[DFT (r2SCAN)] thallium hexafluoroarsenate [No. 148], same cell size and shape as KAsF6: mean nearest-neighbor separation = 1.883 angstrom, avg. NN distance at the Tl site (12 neighbors) = 2.916 angstrom
[DFT (PBE)] TiSnBa2O6 [No. 123], (001)-plane biaxial strain: +3%: E(ε) − E(0) = 20.18 meV/atom, mean in-plane stress (negative in compression) = 7.511 GPa
[DFT (r2SCAN)] rock-salt LiCl [Fm-3m], -1% biaxial strain in the (001) plane (remark: doubtful): lowest q = 0 optical phonon frequency ν_opt (minus sign if imaginary) = 174.6 1/cm
[DFT (PBE)] Ga3NiY [No. 62]: lattice parameter along the a axis = 8.152 angstrom, unit-cell parameter b = 4.082 angstrom, c-axis lattice parameter = 10.52 angstrom
[DFT (PBEsol)] ZnMg2O3 [No. 164]: electron band mass = 0.31 m_0
[DFT (PBEsol)] WSnO5 [No. 9] (remark: doubtful): electron band mass = 1.45 m_0
[DFT (PBE)] CrFePt3Ni3 [P-4m2]: volume per atom = 13 Å3/atom
[PET-OMat-S (machine-learned potential)] Si5C3Ge2 [No. 44], (001)-plane biaxial strain: +1%: volume per atom = 14 Å3/atom
[DFT (PBEsol)] tricobalt tetrasulfide [No. 227]: density of states within about 0.4 eV of the Fermi energy = 0.650 states/eV per atom
[r2SCAN+D3(BJ)-ATM] titanium orthosilicate [No. 216]: polycrystalline Poisson's ratio ν (Hill average) = 0.396, v_L (polycrystal) = 9.147 km s⁻¹, transverse sound velocity v_t of the polycrystalline aggregate = 3.797 km s⁻¹, Debye temperature from elastic wave velocities = 468.1 K
[SCAN] hexagonal boron nitride, (0001)-plane biaxial strain: -3%: electron band mass = 0.53 m_0
[PET-OMat-S (machine-learned potential)] CuNi2Co2 [No. 166], (0001)-plane biaxial strain: +3%: E(ε) − E(0) = 22.60 meV/atom, mean in-plane stress (negative in compression) = 10.26 GPa
[DFT (LDA)] PbHgSSe [P3m1]: E_f = -0.3 eV per atom
[DFT (PBE)] HgCsIBr2 [No. 123]: elastic constant C33 = 37.69 GPa, elastic constant C44 = 5.64 GPa, polycrystalline Poisson's ratio ν (Hill average) = 0.336, v_L (polycrystal) = 2.448 km s⁻¹, transverse sound velocity v_t of the polycrystalline aggregate = 1.217 km s⁻¹, Debye temperature from elastic wave velocities = 119.4 K
[DFT (PBE)] WHfO5 [No. 6], uniaxially strained by +0.75% along [100]: longest Hf bond length in the first coordination shell = 2.189 angstrom, mean lateral strain ε_lat = -0.212 %
[DFT (PBE)] LiHTa2O6 [R3], at 5 GPa: lattice parameter along the a axis = 4.853 angstrom, c-axis lattice parameter = 14.12 angstrom, theoretical density = 8.056 g/cm3, mean nearest-neighbor separation = 1.751 angstrom, shortest bond length from H to its first coordination sphere = 1.538 angstrom, longest H bond length in the first coordination shell = 1.538 angstrom